First-principles data

monoclinic HfO2(-111) after fluorination to a coverage of 18.3 F/nm², recoil ejection of HfF from the surface, Hf at z_top − 2.72 Å (z_top = highest atom), HfF kicked as one unit along the outward normal with its shared ligands, bonded to the surface via 4 Hf-O, 3 Hf-F and 1 F-Hf, A = 1.31 nm², T = 0 K, 22.25 eV recoil, single trajectory, fragment = kicked atoms + ligands that went with them − any that came off; r2SCAN molecular dynamics (remark: may be off, as the trajectory didn't conserve energy well); F_restore on the departing fragment, t = 247.39 fs 4.88 eV/Å; F_restore on the departing fragment, t = 285.38 fs 1.11 eV/Å; F_restore on the departing fragment, t = 327 fs 0.57 eV/Å; F_restore on the departing fragment, t = 367.49 fs 3.42 eV/Å
alpha-cristobalite SiO2 (101) surface carrying 4.9 × 10¹⁴ single silanols/cm², band of the Si-O stretch of OH bonded to Si (mixed with the bend of OH bonded to Si; motion of the slab's own bonds; the lower in wavenumber of 2 such; 2 modes per cell) at the reacting site after the step O-HfBr3* + H2O → O-HfBr2(OH)* + HBr (earlier: HfBr4 binds at O-H and loses Br as HBr), simulation cell of 1.6 nm²; r2SCAN+rVV10 (remark: such values missed their lab check in r2SCAN+rVV10; the product may have lower forms); lowest harmonic frequency in the band 890 1/cm; max. harmonic freq. in the band 912 1/cm; harmonic frequency ω seen with the IR field perpendicular to the surface plane 906 1/cm; harmonic wavenumber for an electric field parallel to the surface 895 1/cm
In-Ga-Zn oxide (amorphous, 2:1:2 metal atomic ratio), O atom (bonded to 3 In and 1 Zn; 3.60 Å from the defect) at interstitial H (charge -1; as H on metal; nearest metals Zn at 1.7 Å, Zn at 1.7 Å, In at 3.2 Å, In at 3.2 Å and Zn at 3.5 Å); LAK on r2SCAN geometries (remark: such values missed their lab check; a learned potential made the glass; usually not the lowest form at this charge); nuclear quadrupole coupling constant C_Q of ¹⁷O -2.34 MHz
rutile SnO2, defect pair of Sb at the Sn position and In at the Sn position, charge +1, spin 1/2, about Cs symmetry, nucleus: In with 6 O at 2.10 to 2.28 Å, part of the defect, 2.28 Å from the atom with the most spin; PBEsol on HSE06 geometries (remark: the isotropic part lacks core polarization); ¹¹⁵In isotropic hyperfine constant -53.5 MHz; b(¹¹⁵In) (A∥ = a + 2b) -1.15 MHz
clean GaP(110), reaction As (adatom) + P (top layer) → As (top layer) + P (adatom) (an adatom's exchange into the top layer), 1.25 nm² cell; r2SCAN+rVV10 (remark: not checked against measurements); ΔE_rxn 0.32 eV
the aqueous conversion of [Cd(C6H4O2)2(H2O)2]²⁻ (distorted trigonal bipyramidal, singlet, ligand bound by 3 phenolic O) to [Cd(C6H4O2)2]²⁻ (tetrahedral, singlet, ligand bound by 4 phenolic O), balanced by liquid water; ligand, in any protonation state: catecholate; PBE0-D3(BJ)/SMD//B3LYP-D4 with no outer waters (remark: not checked against measurements); change in standard Gibbs free energy at 25 °C -27.0 kJ mol⁻¹
MgZnSe2 (No. 115), Hf at the Mg position, ordered phase of the alloy; DD-RSH-CAM; emission FWHM at room temperature for hole capture in charge state +1 0.34 eV
the reaction C2* → 2 C* on Si-terminated Mo5Si3(110); r2SCAN+rVV10//rev-vdW-DF2 (remark: not checked against measurements); reaction energy with each species adsorbed separately -0.03 eV
reaction AlH3(N(CH3)3)* → AlH2(N(CH3)3)* + H* on Al/Sc-terminated Al3Sc(111) precovered with 3.0 (Cp) per nm², A = 2.03 nm²; harmonic transition-state theory on r2SCAN+rVV10//rev-vdW-DF2 (remark: the same calculation in rev-vdW-DF2 missed its lab check on clean surfaces' barriers; the surface itself rearranges; may include a further rebuilding of the surface; no saddle, as the path falls straight to the products; may be too fast, as any rise to the separated fragments isn't counted); 200 °C forward rate constant, log10(k/s⁻¹) 12.1; 300 °C forward rate constant, log10(k/s⁻¹) 12.1; 400 °C forward rate constant, log10(k/s⁻¹) 12.1; log10 of the reactive uptake coefficient at 300 °C, excluding site blocking by the layer 0.0
ScF3(100) at its fivefold site, reaction Sc(NMe3)2* + 3 F* → Sc vacancy + ScF3(NMe3)2(g) at a top Sc atom (originally bonded to 5 F), 1.62 nm² cell; rev-vdW-DF2//r2SCAN+rVV10 (remark: not checked against measurements; a state may be metastable; includes a rearrangement of the surface; the vacancy's form may be peculiar to r2SCAN+rVV10); energy change on desorption of the etch product 3.17 eV
aqueous reaction of HF with the hydrogen-terminated Si10 cage that cleaves the SiH2-Si bond at an edge site representing the (100) surface, with 3 extra explicit water molecules and 1 M etchant, via an associative route; PBE0-D3(BJ)/SMD//B3LYP-D4 (remark: this method missed its lab check; the change with temperature is unreliable; rough, as its top isn't a saddle); log10 of the pseudo-first-order Eyring rate constant per bond in s⁻¹ at 80 °C and 1 mol/L etchant -2.9
Ti atom dissolved interstitially in amorphous Si2N2O, charge state q = +2, electron chemical potential at midgap, average over the cells' most stable sites; r2SCAN meta-GGA (remark: not checked against measurements; a learned potential made the glass; the guest binds to a flaw of the glass in some cells); E_sol vs. bulk Ti 0.30 eV; solution energy relative to a free titanium atom -4.35 eV